Computed values

With PBE+D3, we obtain for B2 MgAu (remark: doubtful: it includes the strain energy of another functional's geometry) an E_f of -0.72 eV/atom.

With DFT (PBEsol), we obtain for SrGa2 intermetallic (P6/mmm) a DOS within ~0.4 eV of EF of 0.454 states/eV per atom.

With DFT (PBEsol), we obtain for the (001) surface of rock-salt BaSe (Fm-3m) (16.4 Å film) a mean nearest-neighbour (NN) spacing of 3.239 Å, a vertical distance between the film's topmost and bottommost nuclei of 13.07 Å and a smallest interatomic separation of 3.211 Å.

With DFT (PBEsol), we obtain for the (010) surface plane of strontium copper oxide (Sr2CuO3) (Immm) (7.8 Å thick film) a mean nearest-neighbour (NN) spacing of 2.081 Å, a vertical distance between the film's topmost and bottommost nuclei of 6.240 Å and a smallest interatomic separation of 1.872 Å.

With r2SCAN meta-GGA, we obtain for Hf substituting for Zr in Zr4Co7Si6 (Im-3m) (1 in 8) a DOS within ~0.4 eV of EF of 0.509 states/eV per atom.

Calculations on hafnium zirconium selenide (Hf2ZrSe6) (C2/m) with PBE+D3(BJ) yield an a of 13.73 Å, a lattice parameter b of 3.727 Å, a unit-cell edge length c of 8.850 Å, a volumetric mass density of 7.012 g/cc, a mean nearest-neighbour (NN) spacing of 2.670 Å and a lattice parameter β (conventional cell) of 105.3 °.

With PBE0+D3(BJ)-ATM, we obtain for the (11-20) surface plane of scandium cadmium indium oxide (ScCdInO4) (R3m) (5.1 Å thick film) a theoretical minimum direct band gap of 3.710 eV.

Calculations on Ga3As2N (Cmc21) with PET-MAD-S 1.6 (machine-learned potential) yield a GaN–GaAs mixing energy (P63mc endmembers as reference) of 149.5 meV atom⁻¹.